Computed values

Calculations on Ge_Al-Ga_Al in α-Al2O3 (charge +1, atom: Ge with 6 O at 1.86 to 1.95 Å, part of the defect) with r2SCAN yield a ground-state q_Bader(Ge) of 2.52 e.
Calculations on O_i-Sb_Ge in Ge (experimental lattice constants, q = +1) with r2SCAN yield a net Bader charge of one germanium atom located 1.7 Å from the centre of the defect of 0.58 e, a net Bader charge of one germanium atom located 2.8 Å from the centre of the defect of 0.02 e, a net Bader charge of one germanium atom located 3.0 Å from the centre of the defect of 0.01 e, a net Bader charge of one germanium atom located 3.2 Å from the centre of the defect of 0.56 e, a net Bader charge of one germanium atom located 3.5 Å from the centre of the defect of -0.01 e and a Ge Bader charge averaged over 2 atoms located 3.6 Å from the center of the defect of 0.01 e.
With r2SCAN, we obtain for Ge diffusion via vacancies in TiSi in Pnma (on the Si site, paired with a V_Si, axes b < c < a) a QTAIM (Bader) net atomic charge of Ge at the saddle point of -1.27 e, a transition-state germanium magnetic moment of 0 Bohr magnetons, a transition-state relaxation volume of 6.9 Å^3, a shortest Ge–Si separation in the transition-state geometry of 2.42 angstrom and a shortest Ge–Ti separation in the transition-state geometry of 2.54 angstrom.
Calculations on the point defect Ge_Ta in TiTaN2 in I4_1/amd (alloy with ordered site occupancies) with r2SCAN yield a Bader charge on Ge of 1.85 e, a magnetic moment on the Ge atom of 0 Bohr magnetons, a V_rel of -0.2 Å^3 and a shortest Ge-N interatomic distance of 2.03 angstrom.
Calculations on an interstitial Ge atom in sp²-bonded a-BN (q = +2, ensemble mean over amorphous models, lowest-energy site in each) with r2SCAN (remark: the glass is a bond-switching model) yield a Bader charge of Ge of 1.33 e and a N↑ − N↓ of 0.0 Bohr magnetons.
With r2SCAN, we obtain for Sb_Si-P_Ge in zinc blende Si0.5Ge0.5 in F-43m (an ordered alloy, charge 0, atom: Ge with 3 Si at 2.37 to 2.39 Å and 1 Sb at 2.62 Å, 2.6 Å from the defect) a ground-state q_Bader(Ge) of -0.33 e and a defect-induced change in the Bader charge on germanium of 0.02 e.
Calculations on Ge diffusion via vacancies in W in Pm-3n (substituting for W, as a complex with a vacant W site) with r2SCAN yield a net atomic charge of Ge from Bader analysis, lowest-energy state of -0.68 e, a Ge magnetic moment in the lowest-energy configuration of 0 Bohr magnetons, a ΔV_rel (ground state) of -8.8 Å^3 and a d_min(Ge-W) in the lowest-energy configuration of 2.74 angstrom.
With r2SCAN, we obtain for a single interstitial Ge atom in a-Ti35Al15N50 (relaxed from the largest voids, site-averaged) (remark: a learned potential made the glass) a net atomic charge of Ge at its resting site from Bader analysis of -0.91 e, an atomic volume of Ge at its relaxed site from Bader analysis of 23.2 Å^3, a m_Ge at the local minimum of 0 Bohr magnetons and a d_NN of Ge at its relaxed site of 2.04 angstrom.
With r2SCAN, we obtain for a single interstitial Ge atom in a-W64B20N16 (relaxed from the largest voids, site-averaged) (remark: a learned potential made the glass) a net atomic charge of Ge at its resting site from Bader analysis of -0.38 e, an atomic volume of Ge at its relaxed site from Bader analysis of 14.8 Å^3, a m_Ge at the local minimum of 0 Bohr magnetons and a d_NN of Ge at its relaxed site of 2.32 angstrom.